monoclinic ZrO2 [P21/c], Sc on Zr's site next to interstitial H, charge -1, spin 1/2, about C1 symmetry, nucleus: Zr with 7 O at 2.04 to 2.29 Å, 3.39 Å from the atom with the most spin by HSE06 (remark: not checked against measurements; this charge is never the stable one) -> ⁹¹Zr nuclear quadrupole coupling constant (NQCC) -21.1 MHz, asymmetry parameter η 0.35